HSE06 gives MgCdZn2Te3S (Cm) (remark: doubtful: it includes the strain energy of another functional's geometry) an enthalpy of mixing ΔH_mix from the P-42m end members MgCdZn2S4 and MgCdZn2Te4 of 35.67 meV/atom.